Computed values

We ran PBE on ordered Ta0.75Nb0.25As0.25P0.75 [Cm, #8] and found that its energy of mixing from Nb4AsP3 and Ta4AsP3 in the Cm structure is 0.261 meV/atom.